According to r2SCAN+rVV10, CsAgMoS4 (P4/n) has a theoretical energy gap of 1.40 eV. At the r²SCAN level, TcRu3 (P63/mmc) shows a mass per unit volume of 12.21 g/cm^3, an energy relative to competing phases of -20 meV per atom, an atomisation energy per atom of 6.36 eV per atom and a total density of states (TDOS) at E_F of 0.73 per eV per atom.